AgTe3 (Im-3m), +1.5% uniaxial strain along [111], other dimensions held / PBE (remark: doubtful) / density of states within about 0.2 eV of the Fermi level: 0.422 states/eV per atom / mean Fermi velocity: 8.002 10⁵ m/s
Nb3V3As2 (R32) / PW91 (remark: doubtful) / density of states within about 0.2 eV of the Fermi level: 0.561 states/eV per atom
orthorhombic NbZr$_{3}$N$_{4}$ (Cmmm, No. 65), under +4.5% shear between [001] and [100] / LAK / density of states within about 0.2 eV of the Fermi level: 0.390 states/eV per atom / energy relative to the unstrained cell: 16.78 meV/atom / shear stress: 9.844 GPa
monoclinic Nb$_{3}$ZrN$_{4}$ (C2/m, No. 12) / TPSS / density of states within about 0.2 eV of the Fermi level: 0.313 states/eV per atom